DFT results

Formula	Symmetry	Theory	Remark	Result
antiperovskite Sc3InC	Pm-3m	r²SCAN+rVV10	-	modulus of rigidity (G) 91 GPa; E 213 GPa
Mg$_4$VO$_5$(001) surface	I4/m	DFT (r2SCAN)	-	E$_{ads}$(H) on an anion 1.67 eV
KFeMo2O8	C2/c	r²SCAN+U	-	modulus of rigidity (G) 13 GPa; E 34 GPa
double perovskite La$_2$CoIrO$_6$	-	DFT (r2SCAN)	-	mass per unit volume 8.34 g/cm3; signed distance to the hull of all other phases (positive above) 27 meV/atom; cohesion energy 6.08 eV per atom; density of states at the Fermi energy 0.20 per eV per atom
BaMgO$_2$(11$\bar{2}$2) surface	P3$_1$21	DFT (r2SCAN)	-	surface energy σ 1.07 J/m^2
La$_4$AsTe$_3$	Cmmm	r²SCAN+rVV10	-	mass per unit volume 6.43 g/cm3; signed distance to the hull of all other phases (positive above) 3 meV/atom; cohesion energy 5.31 eV per atom; density of states at the Fermi energy 0.51 per eV per atom
Sc4SbS3	R-3m	r²SCAN+rVV10	-	weighted surface energy γ̄ (Wulff shape) 0.725 J/m^2; dominant facet family's share of the equilibrium crystal shape (ECS) area 100 %; degree of flatness of the equilibrium particle shape 1; elongation of the equilibrium crystal habit 1.01; Wulff crystal sphericity 0.81; nanoparticle formation energy (size 5 nm) -1.728 eV per atom
Rh$_2$HfSi	Fm$\bar{3}$m	DFT (r2SCAN)	-	mass per unit volume 11.46 g/cm3; signed distance to the hull of all other phases (positive above) 220 meV/atom; cohesion energy 6.32 eV per atom; density of states at the Fermi energy 0.86 per eV per atom
RbZr$_2$Sb$_3$O$_{12}$	R$\bar{3}$c	DD-RSH-CAM with spin-orbit coupling	-	calculated energy band gap 7.29 eV
Ge3AsP2	C2/m	r²SCAN+rVV10	-	mass per unit volume 4.41 g/cm3; signed distance to the hull of all other phases (positive above) 1 meV/atom; cohesion energy 3.75 eV per atom
ordered Mg$_{0.2}$Zn$_{0.8}$O(11$\bar{2}$0) surface	P3m1	DFT (r2SCAN)	-	surface energy σ 1.24 J/m^2
LiRh3Zn4	I4/mmm	RPBE	+1.77 eV and +0.89 eV on other faces	RPBE adsorption energy difference E$_{ads}$(H) − E$_{ads}$(S) 0.65 eV